crystal, space group, method, volume per atom [Å³/atom]
Ga6NiMg2, C2/m, DFT-r2SCAN, 16.8
Ca2La4Bi3N2, I4/mmm, r²SCAN+rVV10, 29.1
Pt2Zn3Ge2, P63/mmc, DFT-r2SCAN, 16.5
Pa2BiAcO8, Pmmm, DFT-r2SCAN, 14.2
Ba4TeAt4, C2/m, r²SCAN+rVV10, 46.8
NpRbCl5, C2/c, r²SCAN+rVV10, 30.7
C12H20Cl2CuN4O12, P-1, r²SCAN+rVV10, 9.3
Ag2NpO10P2, C2/m, DFT-r2SCAN, 14.1